amorphous In-Zn oxide (In:Zn = 1:1), Zn atom (bonded to 4 O; 3.05 Å from the defect) at interstitial H (charge -1; as a hydroxyl; nearest metals Zn at 2.3 Å, In at 2.5 Å, In at 2.6 Å, In at 2.8 Å and In at 2.8 Å)
functional: LAK on r2SCAN geometries
remark: such values missed their lab check; a learned potential made the glass; metals trap two of the electrons, and in HSE06 such forms are almost never as stable as charge +1; includes a lasting rearrangement of the glass; the sign means little, as η is near 1
⁶⁷Zn quadrupolar coupling constant C_Q: 12.7 MHz

a-In-Ga-O (cation ratio In:Ga = 1:5), Ga atom (neighbours O at 1.82, 1.84, 1.85 and 1.85 Å; nearest metal Ga at 3.01 Å; 4.63 Å from the defect) at an O vacancy (charge +1; the missing O was bonded to 1 In and 2 Ga; nearest metals Ga at 1.9 Å, In at 2.2 Å, Ga at 2.4 Å, Ga at 3.4 Å and Ga at 3.7 Å)
functional: r2SCAN meta-GGA
remark: not checked against measurements; a learned potential made the glass; this method's Ga and In couplings were 30 to 70% too small in two measured radicals; the isotropic part lacks core polarization; this form is never the stable one in HSE06
isotropic hyperfine parameter for ⁶⁹Ga: 59.0 MHz
⁶⁹Ga principal HFCC (smallest in magnitude): 57.2 MHz
⁶⁹Ga hyperfine principal value (intermediate in magnitude): 57.5 MHz
⁶⁹Ga hyperfine principal value (largest in magnitude): 62.3 MHz

amorphous WO₃ slab with a surface OH density of 4.1 per nm², modeling the native oxide on tungsten, reaction O-H* + MoO2Cl2 → O-MoO2Cl* + HCl, 1.46 nm² periodic slab model
functional: ωB97M-V//r2SCAN+rVV10
remark: not checked against measurements; one patch of a glass that a learned potential made
ΔE, separated reactants → separated products, annealed surface: -0.26 eV

the reaction C2H2* → CHC* + H* on Al/Ni-terminated NiAl(110) precovered with 3.2 I per nm², 0.94 nm² cell
functional: harmonic transition-state theory on r2SCAN+rVV10//rev-vdW-DF2
remark: the same calculation in rev-vdW-DF2 missed its lab check on clean surfaces' barriers; the barrier may be too high, as the path starts above the reactants' lowest state
base-10 logarithm of the forward reaction rate constant in s⁻¹ at 200 °C: -2.2
base-10 logarithm of the forward reaction rate constant in s⁻¹ at 300 °C: 0.5
base-10 logarithm of the forward reaction rate constant in s⁻¹ at 400 °C: 2.5
common logarithm of the rate constant of the back reaction in s⁻¹ per site, at 300 °C and unit coverages: 3.1

oxidation of the Ge–Ge bond in the germanium cluster model Ge(GeH₃)(OH)₂–GeH₃ by peracetic acid in aqueous solution, microsolvated by 3 additional H2O, c(etchant) = 1 mol/L, oxidation in multiple steps
functional: ωB97M-V/C-PCM//B3LYP-D4
remark: this method missed its lab check; the change with temperature is unreliable; ωB97M-V's barriers for Ge and SiGe are far above those from measured etch rates
per-bond log10 TST rate (rate in s⁻¹) for 1 M etchant at T = 80 °C: -6.9

one Ni atom on free-standing graphene with a divacancy whose 4 rim atoms are replaced by N and O in turn, where it lands
functional: r2SCAN+rVV10
remark: the spin state depends on the k-mesh
local magnetic moment on the Ni atom from Hirshfeld partitioning: 0.97 μ_B
total magnetisation: 1 μ_B

an O vacancy with added N near the interface of amorphous SiO2 on amorphous InGaZnO4, 6.4 Å into the amorphous InGaZnO4 from interface 1
functional: TASK
remark: one site in one model; a metastable level in HSE06; the glass itself may hold the carrier; includes a wider rearrangement of the stack; an unsure charge correction; the same calculation in HSE06 missed its lab check
(+4/+3) charge transition level above the VBM of amorphous InGaZnO₄: 1.65 eV
(+3/+2) charge transition level above the VBM of amorphous InGaZnO₄: 0.85 eV

isolated neutral Ca–Kr atom pair, lowest state found, head-on (180° c.m. scattering), c.m. energies
functional: scalar-relativistic CCSD(T)
remark: not checked against measurements
distance of closest approach at 1 eV: 2.532 angstrom
distance of closest approach at 3 eV: 2.159 angstrom
distance of closest approach at 10 eV: 1.792 angstrom
distance of closest approach at 30 eV: 1.454 angstrom
distance of closest approach at 300 eV: 0.809 angstrom
distance of closest approach at 1000 eV: 0.546 angstrom